formula; space group; case; method; calculated smallest direct gap [eV]
GeSi2N4; Imma; +2.4% uniaxial strain along [100], other dimensions held; PBE0@PBE; 3.672
NaLi2F3; I4/mmm; -; PBE; 7.329